Simulation summary

## AgAuSe (silver gold selenide) (C2/m)
DFT (r2SCAN) results
resistivity times mean free path along worst axis: 208 ×10⁻¹⁶ Ω m²